At the r²SCAN-D4/SMD//B3LYP-D4 level, the aqueous cleavage of the Si-Si bond of Si(OH)2F-SiH3 (a cluster model of silicon) by water (3 further explicit waters, in pure water, associative path) (remark: this method missed its lab check; the change with temperature is unreliable) shows a log10 of the pseudo-first-order Eyring rate constant per bond in s⁻¹ at 80 °C in pure water of 0.2 and a log10 of the pseudo-first-order Eyring rate constant per bond in s⁻¹ at 160 °C in pure water of 1.0.
At the PBE0-D3(BJ) level, the gas-phase reaction ZrI(OMe)3 → ZrI(OMe)2 + OMe (remark: not checked against measurements) shows a bond dissociation enthalpy (BDE) at 298 K of 455.1 kJ/mol and a ΔS(298 K, 1 bar) for the reaction of 174 J/(mol K).
According to rev-vdW-DF2, Si substituting for Co at the coincidence interface of Si-terminated CoSi2(111) with two sheets of graphene (antisite areal density 1/(1.10 nm²), 3-to-7 surface-cell match at 10.9° rotation, graphene strained 0.1% and 0.1% to fit) (remark: not checked against measurements; an idealized interface, with no sites tried inside the graphene) has a min E$_{seg}$ vs. substitutional solute in bulk CoSi$_{2}$ (E$_{seg}$ < 0: segregation favored) of -1.26 eV.
According to DFT (r2SCAN), sigma-9 (221)[1$\bar{1}$0] symmetric tilt grain boundary in bcc Mo containing Zr (Γ = 1/0.89 atoms/nm²) (remark: not checked against measurements) has a segregation energy to the free surface, referenced to a substitutional solute in bulk Mo, without solute migration to another surface site after cleavage (negative favours segregation) of -1.11 eV.
At the optB86b-vdW level, a bilayer of α-In2Se3-type Ga2Se3 (fourfold side down) on α-In2Se3-type Ga2Se3 (fourfold side up) sliding from AcBbA BcCaB to AcBbA CaAbC stacking (sites lettered from the bottom, anions in capitals) (remark: the same calculation in r2SCAN+rVV10 missed its lab check; sensitive to the choice of valence shells) shows a shear DW width (FK model) of 3.77 nm.
At the r²SCAN+rVV10 level, an unsupported ultrathin film of rutile-phase TiO$_{2}$ (P42/mnm) consisting of 6 cation planes parallel to (101) ((2×1) cell, 3 H$_{2}$O(ads)/50 Å² on each side) (remark: the same calculation in HSE06 missed its lab check; sensitive to the arrangement of H; the k-mesh can miss a band edge) shows an ionization energy from the bulk VBM at the surface with the higher vacuum level of 6.25 eV and an ionisation energy from the bulk band edge (face with the lower vacuum level) of 6.17 eV.
At the r²SCAN-D4//ωB97X-D3(BJ) level, the electron-induced loss of a singly charged iodine cation from gas-phase GeClI leaving neutral GeCl and 2 free electrons (remark: not checked against measurements) shows a thermodynamic energy threshold E$_{thr}$ at 0 K of 13.22 eV.
At the ωB97M-V/SMD//B3LYP-D4 with no outer waters level, [NbOF$_{2}$(OH)$_{2}$(H$_{2}$O)]− in water (S = 0 state in a distorted octahedral environment) shows a HOMO energy level (E$_{HOMO}$) of -10.596 eV, a LUMO energy (may be a diffuse state) of 0.787 eV, a ΔG$_{solv}$ (implicit solvent) of -312.4 kJ/mol and an electric dipole moment with respect to the center of mass of 6.46 D.